Calculated properties

Formula	Symmetry	System	Method	Remark	Electron work function [eV]
Sb4Se3Te3	-	Cl substituting for Se (6-fold site) in a sheet, 1 in 6	revTPSS	doubtful	4.29
(100)-oriented orthorhombic ordered Ga₀.₅Al₀.₅ surface	Aem2	d_slab = 18.3 Å	r²SCAN+D3(BJ)	-	4.29